crystal	space group	functional	volume [Å³ per atom]
ErSeI	Pmmn	r2SCAN+rVV10	34.1
Al9Si2O16(BO3)	Pmn21	r2SCAN0	10.5
ordered Mg₀.₅Zn₀.₅S	I4̄2d	r2SCAN+rVV10	20.9
Ca₂Sn₃O₈	C2/m	r2SCAN+rVV10	13.7